wurtzite boron nitride (10-10), 11.1 Å thick | PBE | surface energy: 1.95 J/m²
Li<sub>5</sub>Bi (10-10) (space group R32), 9.1 Å thick | PBE | surface energy: 0.39 J/m²
AlWMo (100) (space group I4mm), 6.5 Å thick | optB88-vdW (remark: doubtful: it includes the strain energy of another functional's geometry) | surface energy: 2.94 J/m²
wurtzite gallium arsenide (10-10) (space group P6<sub>3</sub>mc), 6.9 Å thick | rSCAN (remark: doubtful: it includes the strain energy of another functional's geometry) | surface energy: 0.60 J/m² [experimental value: GaAs (F-43m): surface energy = 0.87 J/m² ((110) face, fracture energy, fracture experiments)]
LaBiOSe2 (space group P4/nmm), (100) surface, 8.2 Å film | PET-OMat-S (machine-learned potential) | surface energy: 0.40 J/m²
Ga<sub>2</sub>AlP<sub>2</sub>As (010) (space group Imm2), 7.8 Å thick | RPBE (remark: doubtful: it includes the strain energy of another functional's geometry) | surface energy: 0.60 J/m²
GeSiO<sub>4</sub> (110) (space group C222<sub>1</sub>), 5.1 Å thick | MACE-MPA-0 (machine-learned potential) | surface energy: 0.55 J/m²
alpha-titanium (10-10) (space group P6<sub>3</sub>/mmc), 10.2 Å thick | PET-OMat-S (machine-learned potential) | surface energy: 1.81 J/m² [experimental value: Ti (P63/mmc): mean surface energy = 1.7 J/m²]